Computed values

We ran HSE06 on Ti on Ga's site in zinc-blende GaAs [F-43m] (charge -1, 2 unpaired electrons) (remark: from a small supercell, whose images affect the defect strongly) and found that its on-site force constant of Ti (in any direction) is 10.7 eV/Å².